At the PBEsol (partly with r2SCAN force constants) + T-matrix and Boltzmann transport level, O in an interstitial position (O_i) in aluminum nitride AlN (charge +1, 1 unpaired electron, no free-carrier scattering, 1e20 defects/cm³, averaged over directions) (remark: the same calculation in r2SCAN missed its lab check on dopants that give free carriers; the defect's scattering is probably a little low; leaves out scattering by the defect's spin or reorientation) shows a lattice thermal conductivity at 300 K (free paths limited by boundaries to 20 nm) of 27.7 W/(m K), a lattice thermal conductivity at 300 K (free paths limited by boundaries to 100 nm) of 56.7 W/(m K) and a lattice thermal conductivity at 300 K (free paths limited by boundaries to 1000 nm) of 97.4 W/(m K). At the PBEsol (partly with r2SCAN force constants) + T-matrix and Boltzmann transport level, a substitutional Pt dopant (Pt_C) in cubic diamond (C) (charge -1, 3 unpaired electrons, no free-carrier scattering) (remark: the same calculation in r2SCAN missed its lab check on dopants that give free carriers; leaves out scattering by the defect's spin or reorientation; rough, as it's largely extrapolated to long waves; from a small supercell, whose images affect the defect strongly) shows a lattice thermal conductivity at 300 K (1e21 defects/cm³) of 84.6 W/(m K). At the HSE06 (partly with r2SCAN force constants) + T-matrix and Boltzmann transport level, a Mg-on-Ge substitution (Mg_Ge) in zincblende GeSi (ordered model, neutral, 2 unpaired electrons, 1e20 defects/cm³) (remark: the same calculation in r2SCAN missed its lab check; leaves out scattering by the defect's spin or reorientation; the change in the bonds probably reaches beyond the atoms calculated; rough, as its electronic state depends on the k-points; the real, disordered material conducts heat much less well) shows a lattice thermal conductivity at 300 K (free paths limited by boundaries to 20 nm) of 7.68 W/(m K), a lattice thermal conductivity at 300 K (free paths limited by boundaries to 100 nm) of 15.1 W/(m K) and a lattice thermal conductivity at 300 K (free paths limited by boundaries to 1000 nm) of 26.0 W/(m K). According to HSE06 (partly with r2SCAN force constants) + T-matrix and Boltzmann transport, a Zr-on-C substitution (Zr_C) in 4H-SiC (4H polytype, quasi-cubic (k) C site, charge +2, Zr relaxed off the site, no free-carrier scattering, 1e20 defects/cm³, averaged over directions) (remark: the same calculation in r2SCAN missed its lab check on dopants that give free carriers; the defect's scattering is probably a little low; from a small supercell, whose images affect the defect strongly) has a lattice thermal conductivity at 300 K (with only the defect's force-constant change) of 173 W/(m K).